r2SCAN-D4//ωB97X-D3(BJ) gives the gas-phase dissociative electron attachment e⁻ + C2F5COF → CF2CF2CFO⁻ + F (parent molecule: pentafluoropropionyl fluoride) (remark: not checked against measurements) a minimum energy thermochemically required for the reaction at 0 K of 3.04 eV.

HSE06-D3(BJ)//r2SCAN+rVV10 predicts that the ligand transfer F* + HCl → Cl* + HF, which hands Cl to a top Zn atom (originally bonded to 4 F and 1 O) on fluorinated wurtzite ZnO(10-10) with 11.9 F/nm² (1.34 nm² cell) (remark: r2SCAN+rVV10 missed its lab check on barriers; the surface is metastable, as it has a lower form) has an Ea from the adsorbed state of 0.11 eV, an energy of the transition state relative to the isolated reactants of -0.22 eV and a reverse activation energy from the adsorbed products of 0.30 eV.

DFT-r2SCAN predicts that interstitial H next to interstitial H in h-BN in P63/mmc (at the measured lattice, charge 0, nearly C2h symmetry, local vibrational mode: the only one, mainly a stretch of H-H) has a kinetic energy distribution (KED) fraction for one of the two H atoms in the defect of 0.50, a modal KE fraction on the other defect H of 0.50 and a polar angle θ of the displacement relative to c (other H of the two in the defect) of 88 degrees.

detailed balance with unit sticking on rev-vdW-DF2 predicts that Al(N(CH3)2)3 on the Al termination of Al3Ti(110) (remark: this method missed its lab check on binding energies) has a log10(k_des/s⁻¹) at 200 °C of -8.0, a log10(k_des/s⁻¹) at 300 °C of -3.2 and a log10(k_des/s⁻¹) at 400 °C of 0.2.